* Co2Ni (I41/amd), (001) surface, 10.3 Å film: PBEsol+SOC (remark: doubtful: it includes the strain energy of another functional's geometry) surface energy σ 2.8 J m⁻²